{"formula": "Sr3Y(BO3)3", "sg": "R-3", "case": "valence-band holes", "xc": "r²SCAN + spin-orbit coupling", "remark": "The holes are so heavy that they may hop rather than move in bands, which the calculation assumes", "S (300 K, doping 1e+18 cm⁻³) [μV K⁻¹]": 783, "S (300 K, doping 1e+19 cm⁻³) [μV K⁻¹]": 584, "S (300 K, doping 1e+20 cm⁻³) [μV K⁻¹]": 386, "S (300 K, doping 1e+21 cm⁻³) [μV K⁻¹]": 183}
{"formula": "SbO2", "sg": "Pnna", "case": "holes", "xc": "HSE06 + spin-orbit coupling", "S (300 K, doping 1e+18 cm⁻³) [μV K⁻¹]": 673, "S (300 K, doping 1e+19 cm⁻³) [μV K⁻¹]": 475, "S (300 K, doping 1e+20 cm⁻³) [μV K⁻¹]": 277, "S (300 K, doping 1e+21 cm⁻³) [μV K⁻¹]": 93}
{"formula": "monoclinic double perovskite Sr2YNbO6", "case": "conduction electrons", "xc": "r²SCAN + spin-orbit coupling", "S (300 K, doping 1e+18 cm⁻³) [μV K⁻¹]": -525, "S (300 K, doping 1e+19 cm⁻³) [μV K⁻¹]": -333, "S (300 K, doping 1e+20 cm⁻³) [μV K⁻¹]": -191, "S (300 K, doping 1e+21 cm⁻³) [μV K⁻¹]": -101}
{"formula": "AlN", "sg": "R3m", "case": "conduction electrons", "xc": "HSE06 + spin-orbit coupling", "S (300 K, doping 1e+18 cm⁻³) [μV K⁻¹]": -488, "S (300 K, doping 1e+19 cm⁻³) [μV K⁻¹]": -293, "S (300 K, doping 1e+20 cm⁻³) [μV K⁻¹]": -120, "S (300 K, doping 1e+21 cm⁻³) [μV K⁻¹]": -27}
{"formula": "YCu3S3", "sg": "P-31m", "case": "conduction electrons", "xc": "r²SCAN + spin-orbit coupling", "S (300 K, doping 1e+18 cm⁻³) [μV K⁻¹]": -611, "S (300 K, doping 1e+19 cm⁻³) [μV K⁻¹]": -414, "S (300 K, doping 1e+20 cm⁻³) [μV K⁻¹]": -225, "S (300 K, doping 1e+21 cm⁻³) [μV K⁻¹]": -80}
{"formula": "Pb(OH)I", "sg": "Pnma", "case": "electrons", "xc": "HSE06 + spin-orbit coupling", "S (300 K, doping 1e+18 cm⁻³) [μV K⁻¹]": -583, "S (300 K, doping 1e+19 cm⁻³) [μV K⁻¹]": -386, "S (300 K, doping 1e+20 cm⁻³) [μV K⁻¹]": -202, "S (300 K, doping 1e+21 cm⁻³) [μV K⁻¹]": -63}
{"formula": "SrCrO4", "sg": "I41/a", "case": "valence-band holes", "xc": "HSE06 + spin-orbit coupling", "S (300 K, doping 1e+18 cm⁻³) [μV K⁻¹]": 739, "S (300 K, doping 1e+19 cm⁻³) [μV K⁻¹]": 540, "S (300 K, doping 1e+20 cm⁻³) [μV K⁻¹]": 343, "S (300 K, doping 1e+21 cm⁻³) [μV K⁻¹]": 153}
{"formula": "Dion–Jacobson layered perovskite CsBa2Nb3O10", "case": "valence-band holes", "xc": "r²SCAN + spin-orbit coupling", "S (300 K, doping 1e+18 cm⁻³) [μV K⁻¹]": 620, "S (300 K, doping 1e+19 cm⁻³) [μV K⁻¹]": 421, "S (300 K, doping 1e+20 cm⁻³) [μV K⁻¹]": 226, "S (300 K, doping 1e+21 cm⁻³) [μV K⁻¹]": 88}
{"formula": "SrNb8O14", "sg": "Pbam", "case": "electrons", "xc": "HSE06 + spin-orbit coupling", "S (300 K, doping 1e+18 cm⁻³) [μV K⁻¹]": -534, "S (300 K, doping 1e+19 cm⁻³) [μV K⁻¹]": -337, "S (300 K, doping 1e+20 cm⁻³) [μV K⁻¹]": -152, "S (300 K, doping 1e+21 cm⁻³) [μV K⁻¹]": -37}
{"formula": "ZnVO3F", "sg": "P21/m", "case": "holes", "xc": "r²SCAN + spin-orbit coupling", "S (300 K, doping 1e+18 cm⁻³) [μV K⁻¹]": 794, "S (300 K, doping 1e+19 cm⁻³) [μV K⁻¹]": 595, "S (300 K, doping 1e+20 cm⁻³) [μV K⁻¹]": 397, "S (300 K, doping 1e+21 cm⁻³) [μV K⁻¹]": 204}
{"formula": "Ti2ReB2", "sg": "P4/mbm", "case": "valence-band holes", "xc": "r²SCAN + spin-orbit coupling", "remark": "The undoped crystal's own electrons and holes change the coefficient by 10 μV/K or more up to 10²¹ per cm³ at 300 K, up to 10²¹ at 600 K and up to 10²¹ at 900 K, and the second set's often at heavier doping and lower temperature too. Those values hang on the overlap, and on giving electrons and holes the same relaxation time. r2SCAN can close a real gap. HSE06 gives these bands no gap", "S (300 K, doping 1e+18 cm⁻³) [μV K⁻¹]": 3, "S (300 K, doping 1e+19 cm⁻³) [μV K⁻¹]": 3, "S (300 K, doping 1e+20 cm⁻³) [μV K⁻¹]": 3, "S (300 K, doping 1e+21 cm⁻³) [μV K⁻¹]": 5}
{"formula": "orthorhombic SnWO4", "case": "conduction electrons", "xc": "r²SCAN + spin-orbit coupling", "S (300 K, doping 1e+18 cm⁻³) [μV K⁻¹]": -614, "S (300 K, doping 1e+19 cm⁻³) [μV K⁻¹]": -415, "S (300 K, doping 1e+20 cm⁻³) [μV K⁻¹]": -220, "S (300 K, doping 1e+21 cm⁻³) [μV K⁻¹]": -64}
{"formula": "Sr(OH)2", "sg": "Pnma", "case": "valence-band holes", "xc": "r²SCAN + spin-orbit coupling", "S (300 K, doping 1e+18 cm⁻³) [μV K⁻¹]": 717, "S (300 K, doping 1e+19 cm⁻³) [μV K⁻¹]": 518, "S (300 K, doping 1e+20 cm⁻³) [μV K⁻¹]": 320, "S (300 K, doping 1e+21 cm⁻³) [μV K⁻¹]": 129}
{"formula": "Mg(HSeO3)2", "sg": "P21/c", "case": "holes", "xc": "HSE06 + spin-orbit coupling", "remark": "The holes are so heavy that they may hop rather than move in bands, which the calculation assumes", "S (300 K, doping 1e+18 cm⁻³) [μV K⁻¹]": 770, "S (300 K, doping 1e+19 cm⁻³) [μV K⁻¹]": 572, "S (300 K, doping 1e+20 cm⁻³) [μV K⁻¹]": 374, "S (300 K, doping 1e+21 cm⁻³) [μV K⁻¹]": 176}
{"formula": "Ag2HgGeSe3S", "sg": "Cm", "case": "valence-band holes", "xc": "r²SCAN + spin-orbit coupling", "remark": "The undoped crystal's own electrons and holes change the coefficient by 10 μV/K or more up to 10¹⁹ per cm³ at 600 K and up to 10²⁰ at 900 K, and the second set's often at heavier doping and lower temperature too. Those values, of which some even have their sign reversed, hang on the gap, and on giving electrons and holes the same relaxation time. r2SCAN usually makes a gap too narrow. HSE06 gives these bands a gap of 0.82 eV", "S (300 K, doping 1e+18 cm⁻³) [μV K⁻¹]": 476, "S (300 K, doping 1e+19 cm⁻³) [μV K⁻¹]": 288, "S (300 K, doping 1e+20 cm⁻³) [μV K⁻¹]": 148, "S (300 K, doping 1e+21 cm⁻³) [μV K⁻¹]": 73}
{"formula": "alpha-quartz-type GaAsO4", "sg": "P3121", "case": "conduction electrons", "xc": "r²SCAN + spin-orbit coupling", "S (300 K, doping 1e+18 cm⁻³) [μV K⁻¹]": -385, "S (300 K, doping 1e+19 cm⁻³) [μV K⁻¹]": -196, "S (300 K, doping 1e+20 cm⁻³) [μV K⁻¹]": -60}